DFT (PBEsol) run on Bi2RuVO6 in P4/mmm, #123, under 8 GPa pressure finished: DOS near E_F (about ±0.2 eV) = 0.611 states/eV per atom, spin polarization near the Fermi level = 52.15 %, max. atomic spin moment m_s = 0.951 μ_B
revTPSS run on WSO6 in P4mm finished: cell volume per atom = 12.4 A^3/atom